[r2SCAN] InGaZnO₄ (amorphous, quench rate = 3 K/ps), O atom (bonded to 2 In and 2 Zn; 3.72 Å from the defect) at interstitial H (charge -1; as H on metal; nearest metals Ga at 1.7 Å, Zn at 1.8 Å, Ga at 2.5 Å, In at 2.9 Å and In at 3.2 Å) (remark: not checked against measurements; a learned potential made the glass; usually not the lowest form at this charge; without the cell's charged background, about 0.2 eV higher per unit of positive charge; with the core hole its sign may differ): initial-state O 1s binding-energy shift (relative to its element's mean in the defect-free film) = -0.67 eV, initial-state O 1s binding-energy shift (relative to the same atom without the defect) = -0.08 eV